Computed values

Calculations on an O atom (neighbours Ga at 1.87 Å (which has 4 O), Zn at 1.88 Å (3 O), In at 2.07 Å (5 O); 3.83 Å from the defect) at an O vacancy (charge 0; the missing O was bonded to 2 In, 1 Ga and 1 Zn; nearest metals In at 1.8 Å, Zn at 1.9 Å, In at 2.3 Å, Zn at 3.2 Å and Ga at 3.2 Å) in amorphous InGaZnO_x (In/Ga/Zn molar ratio 1/3/2) with LAK ΔSCF on r2SCAN geometries (remark: not checked against measurements; a learned potential made the glass; includes a lasting rearrangement of the glass) yield a core-level O 1s binding-energy shift (relative to its element's mean in the defect-free film) of -0.36 eV.
Calculations on an O atom (in C3H7O; bonded to C, and to Hf of the surface; accepting an H bond from O) of reacted iPrOH (split into C3H7O (on Hf) and H (on O)) on bare monoclinic HfO2(001) (coverage 0.95 per nm²) with HSE06 ΔSCF on r2SCAN+rVV10 geometries (remark: not checked against measurements; the surface is metastable, as it has a lower form; other products may be lower) yield a core-level O 1s binding-energy shift (relative to O bonded to H and C in gaseous iPrOH) of -1.89 eV.
With r2SCAN ΔSCF on HSE06 geometries, we obtain for an O atom (bonded to 3 Hf at 2.05 to 2.12 Å; 0.3 Å from the defect's centre; 3.1 Å into the monoclinic HfO2 from the interface) at an O vacancy (charge +2; 3.4 Å into the monoclinic HfO2 from the interface) in a stack of monoclinic HfO2(001)/amorphous SiO2 stack (remark: atoms' shifts narrowly missed their lab check; one small model of the interface; atoms move off their sites; the defect has rebonded away from its first site) a core-level O 1s binding-energy shift (relative to the same atom without the defect) of 1.34 eV.
Calculations on a surface O atom (bonded to 3 La, and to Al of the adsorbate; 0.3 Å below the adsorbate-free surface's top heavy atom) beside the adsorbed product of the step O-AlMeCl* + H2O → O-AlCl(OH)* + CH4 (earlier: AlMe2Cl monomer binds at O-H and loses Me as CH4) on hydroxyl-terminated hexagonal La2O3(0001) with a surface OH density of 10.0 nm⁻² (surface concentration Γ = 0.83 nm⁻²) with r2SCAN ΔSCF on r2SCAN+rVV10 geometries (remark: its lab check passed, but had no case like this; one of several forms of this termination; the surface is metastable, as it has a lower form; the substrate's O line converged slowly; the product may have lower forms; a little less sure, as it converged slowly) yield a core-level O 1s binding-energy shift (relative to the substrate's own line) of 0.74 eV and a final-state (screening) part of the O 1s shift (relative to the substrate's own line) of 0.75 eV.
With PBEsol ΔSCF on r2SCAN+rVV10 geometries, we obtain for an O atom (in C4H9O; bonded to C, and to 2 Zn of the surface) of the adsorbed product of the step OH* + tBuOH → OtBu* + H2O on hydroxylated wurtzite ZnO(0001), with 5.6 bridging OH per nm² (coverage 0.92 per nm²) (remark: not checked against measurements; the slab has an unscreened polarization field; the product may have lower forms) a core-level O 1s binding-energy shift (relative to O bonded to H and C in gaseous tBuOH) of -4.21 eV.
Calculations on an O atom (neighbours Ga at 1.80 Å (which has 4 O), Ga at 1.86 Å (4 O), In at 2.22 Å (5 O)) in a-InGaO (In:Ga = 1:2) (pristine, quenched model 8) with r2SCAN ΔSCF (remark: not checked against measurements; a learned potential made the glass) yield a core-level O 1s binding-energy shift (relative to its element's mean in the defect-free film) of -0.20 eV.
With r2SCAN ΔSCF, we obtain for an O atom (bonded to 3 Hf at 2.03 to 2.29 Å; 3.3 Å from the defect's centre; 4.4 Å into the amorphous HfO2 from the electrode's outer plane) at interstitial O (1.8 Å into the amorphous HfO2 from the electrode's outer plane) in a stack of metal-insulator-metal stack (amorphous HfO2, Ti3AlC(001) electrodes) (remark: atoms' shifts narrowly missed their lab check; one small model of the interface; the stack's own moments are left out) a core-level O 1s binding-energy shift (relative to the same atom without the defect) of 0.35 eV.
With HSE06 ΔSCF on r2SCAN+rVV10 geometries, we obtain for an O atom (in a molecule with no bond to the surface; bonded to H and Si; accepting an H bond from O, donating an H bond to O) of intact adsorbed SiMe3(OH) on amorphous SiO2 with 4.1 OH per nm² (coverage 0.69 per nm²) (remark: not checked against measurements; one small patch, and a learned potential made the glass; the surface is metastable, as it has a lower form) a core-level O 1s binding-energy shift (relative to O bonded to H and Si in gaseous SiMe3(OH)) of -0.34 eV.
Calculations on an O atom (neighbours Ga at 1.83 Å (which has 4 O), Ga at 1.90 Å (4 O), In at 2.13 Å (6 O)) in a-InGaO (In:Ga = 1:1) (pristine, quenched model 6) with LAK ΔSCF on r2SCAN geometries (remark: not checked against measurements; a learned potential made the glass) yield a core-level O 1s binding-energy shift (relative to its element's mean in the defect-free film) of 0.15 eV.
With LAK ΔSCF on r2SCAN geometries, we obtain for an O atom (neighbours Ga at 1.89 Å (which has 5 O), In at 2.12 Å (5 O), In at 2.34 Å (6 O), In at 2.42 Å (4 O); 2.52 Å from the defect) at an O vacancy (charge 0; the missing O was bonded to 2 In, 1 Ga and 1 Zn; nearest metals In at 1.9 Å, Ga at 2.2 Å, Zn at 2.4 Å, In at 2.8 Å and Ga at 3.5 Å) in amorphous InGaZnO_x (In/Ga/Zn molar ratio 2/3/1) (remark: not checked against measurements; a learned potential made the glass) a core-level O 1s binding-energy shift (relative to its element's mean in the defect-free film) of 0.14 eV.
With HSE06 ΔSCF, we obtain for an O atom (bonded to 2 Al at 1.75 to 1.76 Å and 1 Hf at 2.11 Å; 2.4 Å from the defect's centre; 0.9 Å into the amorphous Al2O3 from the interface) at interstitial H (charge -1; 0.2 Å into the amorphous HfO2 from the interface) in a stack of amorphous Al2O3 with an amorphous HfO2 overlayer (remark: atoms' shifts narrowly missed their lab check; one small model of the interface; includes a wider rearrangement of the stack) a core-level O 1s binding-energy shift (relative to the mean line inside the amorphous Al2O3 without the defect) of 0.14 eV.
Calculations on an O atom (bonded to 2 Si at 1.63 to 1.64 Å with an angle of 140°; 4.7 Å from the defect's centre; 5.3 Å into the amorphous SiO2 from the interface) at an O vacancy (charge 0; 4.3 Å into the amorphous SiO2 from the interface) in a stack of SiO2 on GaN(1-100) with HSE06 ΔSCF (remark: atoms' shifts narrowly missed their lab check; one small model of the interface) yield a core-level O 1s binding-energy shift (relative to the same atom without the defect) of -0.06 eV.
With r2SCAN ΔSCF, we obtain for an O atom (neighbours Ga at 1.86 Å (which has 4 O), Zn at 1.92 Å (4 O), In at 2.16 Å (6 O); 2.36 Å from the defect) at interstitial H (charge -1; as H on metal; nearest metals Zn at 1.6 Å, Ga at 1.8 Å, Zn at 2.9 Å, Ga at 3.0 Å and Ga at 3.3 Å) in amorphous In-Ga-Zn oxide (In:Ga:Zn = 1:1:2) (remark: not checked against measurements; a learned potential made the glass; usually not the lowest form at this charge; includes a lasting rearrangement of the glass; without the cell's charged background, about 0.2 eV higher per unit of positive charge) a core-level O 1s binding-energy shift (relative to its element's mean in the defect-free film) of -1.04 eV.
Calculations on an O atom (bonded to 2 Si at 1.61 to 1.66 Å with an angle of 122°; 4.2 Å from the defect's centre; 1.6 Å into the amorphous SiO2 from the interface) at an O vacancy (charge +2; 0.4 Å into the orthorhombic Hf0.5Zr0.5O2 from the interface) in a stack of orthorhombic Hf0.5Zr0.5O2(100) on amorphous SiO2 with PBEsol ΔSCF on HSE06 geometries (remark: atoms' shifts narrowly missed their lab check; one small model of the interface; the alloy is an ordered stand-in) yield a core-level O 1s binding-energy shift (relative to the same atom without the defect) of 2.48 eV, an initial-state part of the O 1s shift (relative to the same atom without the defect) of 1.95 eV and a final-state (screening) part of the O 1s shift (relative to the same atom without the defect) of 0.53 eV.
With LAK ΔSCF on r2SCAN geometries, we obtain for an O atom (of a hydroxyl; neighbours Zn at 2.10 Å (which has 4 O), In at 2.15 Å (5 O), In at 2.23 Å (5 O); H at 1.016 and 2.27 Å; 1.02 Å from the defect) at two interstitial H from a split H2 (charge 0; as one H on metal and a hydroxyl; the metals nearest to either H are Zn at 1.8 Å, In at 2.0 Å, Zn at 2.5 Å, In at 2.6 Å and In at 2.6 Å) in amorphous In-Zn oxide (In:Zn = 2:1) (remark: a learned potential made the glass) a core-level O 1s binding-energy shift (relative to its element's mean in the defect-free film) of 2.09 eV.
With PBEsol ΔSCF on HSE06 geometries, we obtain for an O atom (bonded to 2 Al at 1.76 to 1.78 Å with an angle of 127°; 4.8 Å from the defect's centre; 1.0 Å into the amorphous Al2O3 from the interface) at an O vacancy (charge 0; 1.0 Å into the amorphous Al2O3 from the interface) in a stack of amorphous Al2O3 layer on beta-Ga2O3(-201) (remark: atoms' shifts narrowly missed their lab check; one small model of the interface; the glass has partly ordered; includes this model's interface dipole) a core-level O 1s binding-energy shift (relative to the mean line inside the β-Ga2O3 without the defect) of -0.16 eV, an initial-state part of the O 1s shift (relative to the mean line inside the β-Ga2O3 without the defect) of -0.68 eV and a final-state (screening) part of the O 1s shift (relative to the mean line inside the β-Ga2O3 without the defect) of 0.52 eV.
With RPBE ΔSCF on r2SCAN+rVV10 geometries, we obtain for an O atom (bonded to H, and to 4 Cu of the surface) of intact adsorbed OH on bare Cu(100) (coverage 0.99 per nm²) (remark: not checked against measurements) a core-level O 1s binding-energy shift (relative to O bonded to 2 H in gaseous H2O, after adding the adsorbate-free surface's work function) of -4.14 eV.
With HSE06 ΔSCF on r2SCAN geometries, we obtain for an O atom (neighbours Ga at 1.86 Å (which has 4 O), In at 2.14 Å (6 O), In at 2.32 Å (6 O), In at 2.39 Å (6 O)) in a-InGaO (In:Ga = 3:1) (pristine, quenched model 7) (remark: not checked against measurements; a learned potential made the glass) a core-level O 1s binding-energy shift (relative to its element's mean in the defect-free film) of -0.03 eV.
Calculations on an O atom (bonded to 2 Ga at 1.88 to 1.94 Å and 1 Zn at 1.93 Å; 2.9 Å from the defect's centre; 3.5 Å into the amorphous InGaZnO4 from the interface) at an O vacancy with added 2 Cl (charge 0; 1.9 Å into the amorphous InGaZnO4 from the interface) in a stack of simulation model 2 of a non-crystalline SiO2 layer over non-crystalline InGaZnO4 with PBEsol ΔSCF on HSE06 geometries (remark: atoms' shifts narrowly missed their lab check; one small model of the interface; includes a wider rearrangement of the stack) yield a core-level O 1s binding-energy shift (relative to the same atom without the defect) of -0.38 eV, an initial-state part of the O 1s shift (relative to the same atom without the defect) of -0.55 eV and a final-state (screening) part of the O 1s shift (relative to the same atom without the defect) of 0.17 eV.
Calculations on Hf on Al's site next to La on Al's site in alpha-Al2O3 in R-3c (charge +1, atom: O with 3 Al at 1.85 to 2.03 Å and 1 Hf at 2.01 Å, 2.0 Å from the defect) with r2SCAN ΔSCF (remark: such values missed their lab check) yield a core-level O 1s binding-energy shift (relative to the perfect crystal) of 0.46 eV, an initial-state part of the O 1s shift (relative to the perfect crystal) of 0.68 eV and a final-state (screening) part of the O 1s shift (relative to the perfect crystal) of -0.22 eV.
With r2SCAN ΔSCF on HSE06 geometries, we obtain for an O atom (bonded to 3 Zr at 2.02 to 2.45 Å and 1 Hf at 2.22 Å; 2.3 Å from the defect's centre; 2.7 Å into the amorphous Hf0.5Zr0.5O2 from the SiO2/Hf0.5Zr0.5O2 interface nearest the channel's lower face) at an O vacancy (charge +2; 0.9 Å into the amorphous Hf0.5Zr0.5O2 from the SiO2/Hf0.5Zr0.5O2 interface nearest the channel's lower face) in a stack of Si(001)/SiO2/Hf0.5Zr0.5O2 stack (remark: atoms' shifts narrowly missed their lab check; one small model of the interface; includes a wider rearrangement of the stack; atoms move off their sites; a final state kept from drawing electrons into an empty level; includes this model's interface dipole) a core-level O 1s binding-energy shift (relative to the mean line inside the amorphous SiO2 on the channel's upper face without the defect) of -0.94 eV.
Calculations on an O atom (bonded to 2 Si at 1.62 to 1.65 Å with an angle of 137°; 2.3 Å from the defect's centre; 1.9 Å into the amorphous SiO2 from the interface) at a Si dangling bond (backed by three O) with added Br (charge 0; 2.9 Å into the amorphous SiO2 from the interface) in a stack of SiO2 on Si(001) with PBEsol ΔSCF on HSE06 geometries (remark: atoms' shifts narrowly missed their lab check; one small model of the interface) yield a core-level O 1s binding-energy shift (relative to the mean line inside the amorphous SiO2 without the defect) of -0.39 eV, an initial-state part of the O 1s shift (relative to the mean line inside the amorphous SiO2 without the defect) of 0.30 eV and a final-state (screening) part of the O 1s shift (relative to the mean line inside the amorphous SiO2 without the defect) of -0.69 eV.
With PBEsol ΔSCF on r2SCAN+rVV10 geometries, we obtain for an O atom (bonded to C and Ti, and to Si of the surface; one of 2 alike) of intact adsorbed Ti(OiPr)4 on clean NiSi(010) surface (indexed in Pnma with b as the shortest axis) (surface concentration Γ = 0.44 nm⁻²) (remark: not checked against measurements; the thin slab distorts; the surface is metastable, as it has a lower form; partly dissociated, with a bond stretched by over 18%) a core-level O 1s binding-energy shift (relative to O bonded to C and Ti in gaseous Ti(OiPr)4, after adding the adsorbate-free surface's work function) of 0.62 eV.
With r2SCAN ΔSCF, we obtain for an O atom (neighbours Zn at 1.93 Å (which has 4 O), Zn at 1.98 Å (4 O), Zn at 2.03 Å (4 O), In at 2.25 Å (5 O)) in a-InZnO (In:Zn = 1:3) (pristine, quenched model 7) (remark: not checked against measurements; a learned potential made the glass) a core-level O 1s binding-energy shift (relative to its element's mean in the defect-free film) of 0.46 eV.
Calculations on an O atom (bonded to 2 Si at 1.65 to 1.66 Å with an angle of 142°; 5.8 Å from the defect's centre; 0.1 Å into the Si from the Si/SiO2 interface at the channel's upper face) at interstitial H (charge 0; spin moment 1 μB; 1.4 Å into the amorphous SiO2 from the Si/SiO2 interface at the channel's upper face) in a stack of Si(001)/SiO2/HfO2 stack with PBEsol ΔSCF on HSE06 geometries (remark: atoms' shifts narrowly missed their lab check; one small model of the interface; the mean of any spin-split line) yield a core-level O 1s binding-energy shift (relative to the same atom without the defect) of -0.02 eV.
With LAK ΔSCF on r2SCAN geometries, we obtain for an O atom (of a hydroxyl; neighbours Ga at 1.93 Å (which has 5 O), In at 2.25 Å (6 O); H at 0.971 Å; 0.97 Å from the defect) at interstitial H (charge +1; as a hydroxyl; nearest metals Ga at 2.3 Å, Ga at 2.6 Å, In at 2.7 Å, Zn at 3.2 Å and In at 3.2 Å) in amorphous In-Ga-Zn oxide (In:Ga:Zn = 4:1:1) (remark: a learned potential made the glass; without the cell's charged background, about 0.2 eV higher per unit of positive charge) a core-level O 1s binding-energy shift (relative to its element's mean in the defect-free film) of 1.61 eV.
With r2SCAN ΔSCF on HSE06 geometries, we obtain for an O atom (bonded to 1 H at 1.05 Å and 2 Si at 1.72 to 1.73 Å; bonded to the added H; 4.2 Å into the amorphous SiO2 from the interface) at interstitial H (charge +1; 4.8 Å into the amorphous SiO2 from the interface) in a stack of SiO2/Si0.75Ge0.25(001) stack with the Si0.75Ge0.25 coherently strained to silicon (remark: atoms' shifts narrowly missed their lab check; one small model of the interface; the alloy is an ordered stand-in) a core-level O 1s binding-energy shift (relative to the same atom without the defect) of 3.11 eV.
With PBEsol ΔSCF on HSE06 geometries, we obtain for an O atom (bonded to 2 Ga at 1.85 to 1.89 Å and 1 Zn at 2.05 Å; 4.7 Å from the defect's centre; 1.0 Å into the amorphous InGa3Zn2O8 from the interface) at N on O's site with added H (charge 0; 1.0 Å into the amorphous InGa3Zn2O8 from the interface) in a stack of amorphous InGa3Zn2O8 with an amorphous Al2O3 overlayer (remark: atoms' shifts narrowly missed their lab check; one small model of the interface) a core-level O 1s binding-energy shift (relative to the same atom without the defect) of 0.01 eV, an initial-state part of the O 1s shift (relative to the same atom without the defect) of 0.01 eV and a final-state (screening) part of the O 1s shift (relative to the same atom without the defect) of 0.00 eV.
Calculations on the O atom (of those within 4 Å) whose 1s level changes most at an O vacancy holding one H (charge -1; with two electrons trapped on metals) in amorphous Ga-Zn oxide (Ga:Zn = 2:1) with LAK ΔSCF on r2SCAN geometries (remark: not checked against measurements; a learned potential made the glass; without the cell's charged background, about 0.2 eV higher per unit of positive charge; some sites may ionize in a larger cell; some sites include a lasting rearrangement of the glass) yield a core-level O 1s binding-energy shift (relative to its element's mean in the defect-free film, mean over 26 sites) of -0.46 eV, a core-level O 1s binding-energy shift (relative to its element's mean in the defect-free film, lowest of 26 sites) of -1.32 eV, a core-level O 1s binding-energy shift (relative to its element's mean in the defect-free film, highest of 26 sites) of 0.62 eV, a core-level O 1s binding-energy shift (relative to its element's mean in the defect-free film, mean over the 11 sites where it's bonded to 2 Ga and 1 Zn) of -0.54 eV, a core-level O 1s binding-energy shift (relative to its element's mean in the defect-free film, mean over the 3 sites where it's bonded to 2 Ga and 2 Zn) of -0.36 eV and a core-level O 1s binding-energy shift (relative to its element's mean in the defect-free film, mean over the 7 sites where it's bonded to 3 Ga) of -0.07 eV.
Calculations on an O atom (bonded to 3 Hf at 2.05 to 2.14 Å; 3.0 Å from the defect's centre; 1.5 Å into the amorphous HfO2 from the interface at the N face (000-1) of GaN) at an N dangling bond (backed by three Ga) (charge -1; 1.1 Å into the GaN from the interface at the N face (000-1) of GaN) in a stack of HfO2/GaN(0001) with PBEsol ΔSCF on HSE06 geometries (remark: atoms' shifts narrowly missed their lab check; one small model of the interface) yield a core-level O 1s binding-energy shift (relative to the mean line inside the amorphous HfO2 without the defect) of -0.45 eV, an initial-state part of the O 1s shift (relative to the mean line inside the amorphous HfO2 without the defect) of -0.34 eV and a final-state (screening) part of the O 1s shift (relative to the mean line inside the amorphous HfO2 without the defect) of -0.11 eV.
With LAK ΔSCF on r2SCAN geometries, we obtain for an O atom (neighbours Ga at 1.77 Å (which has 3 O), Ga at 1.83 Å (4 O), Zn at 2.08 Å (5 O); 3.12 Å from the defect) at an O vacancy (charge +2; the missing O was bonded to 1 In, 1 Ga and 1 Zn; nearest metals In at 2.1 Å, Ga at 2.4 Å, Zn at 2.7 Å, Ga at 3.6 Å and Ga at 3.7 Å) in a-InGaZnO4 cooled at a rate of 3 × 10¹² K/s (remark: not checked against measurements; a learned potential made the glass; includes a lasting rearrangement of the glass; without the cell's charged background, about 0.2 eV higher per unit of positive charge) a core-level O 1s binding-energy shift (relative to its element's mean in the defect-free film) of 1.24 eV.
With PBEsol ΔSCF on r2SCAN+rVV10 geometries, we obtain for an O atom (bonded to C, and to Pd of the surface) of intact adsorbed acetic acid on adsorbate-free Pd (111) facet (surface concentration Γ = 0.95 nm⁻²) (remark: not checked against measurements) a core-level O 1s binding-energy shift (relative to O bonded to C in gaseous AcOH, after adding the adsorbate-free surface's work function) of -1.09 eV.